Calculated properties

GGA-PBEsol run on AgAlSiTe4 in I-4, #82 finished: hole effective mass m_h* harmonically averaged over directions = 0.247 mₑ, Voigt–Reuss–Hill shear modulus = 19.24 GPa, E_VRH = 48.53 GPa, elastic tensor component C11 = 49.39 GPa, elastic tensor component C12 = 23.37 GPa
OFR2 run on TiV5 in C2/m, #12 finished: DOS within ~0.2 eV of E_F = 1.721 states/eV per atom
rigid-ion Morse (force field) run on rutile germanium dioxide, +1.5% shear strain between [001] and [100] finished: total energy per atom referenced to zero strain = 1.115 meV per atom, shear stress = 2.533 GPa
HSE run on ScGaAlN3 in I4mm, #107, +3% biaxial strain in the (110) plane finished: cell volume per atom = 10 A^3/atom
optPBE-vdW run on NbRh in Pm-3m, #221, on the lattice of MnRh finished: DOS within ~0.2 eV of E_F = 1.537 states/eV per atom, mean magnitude of the group velocity on the Fermi surface = 4.455 10⁵ m/s
r²SCAN run on Y2Pt2Te in P-6m2, #187, on the lattice of Y2Ni2Te (remark: doubtful) finished: electrical resistivity at 300 K = 107 micro-ohm cm
r²SCAN run on RbNiSe2 in I-4m2, #119 finished: lowest optical-branch frequency at the BZ center (negative for an imaginary mode) = 84.66 cm-1
revTPSS run on D022 TaPd3 in I4/mmm, #139 finished: DOS within ~0.2 eV of E_F = 0.351 states/eV per atom, mean magnitude of the group velocity on the Fermi surface = 5.377 10⁵ m/s
PET-OMat-S (machine-learned potential) run on BaAlAuGa2 in Imm2, #44 finished: formation energy = -0.5 eV per atom
HSE run on Li2CdGeSe2Te2 in Fmm2, #42, +2% biaxial strain in the (010) plane, other dimensions held finished: avg. NN distance r_NN = 2.538 Å, shortest Cd nearest-neighbour distance = 2.776 Å, first-shell Cd bond distance (max.) = 2.834 Å
GGA-PBEsol run on K3InP2 in Ibam, #72 (remark: doubtful) finished: relative permittivity ε_r (electronic contribution, averaged over directions) = 6.718, n_avg (long-wavelength limit, mean over directions) = 2.592
GGA-PBEsol run on HfTa4 in C2/m, #12 finished: cell volume per atom = 18 A^3/atom
PET-OMat-S (machine-learned potential) run on Co3In2Ge in Cmmm, #65 finished: Voigt–Reuss–Hill shear modulus = 38.44 GPa, E_VRH = 104.5 GPa, ν (Hill average) = 0.359, aggregate compressional wave velocity V_P = 4.361 km/s, polycrystalline shear wave velocity = 2.043 km/s, Debye temperature from elastic constants = 281.5 K
GGA-PBEsol run on LaAgMgCd4 in P4/mmm, #123 finished: incompressibility = 55 GPa
LDA (VWN) run on NaBiTe2 in R-3m, #166 finished: calculated E_g^dir = 1.178 eV
r²SCAN run on La2SeSCl2 in Pmn21, #31 finished: conduction-band effective mass = 0.76 mₑ